[PET-OMat-S (machine-learned potential)] NiCuAl4 [#156]: lowest optical phonon frequency at Γ (imaginary shown as negative) = 63.80 cm^-1
[PET-OMAD-S (machine-learned potential)] Hg7Se5Te2 [#160]: lowest optical phonon frequency at Γ (imaginary shown as negative) = 11.61 cm^-1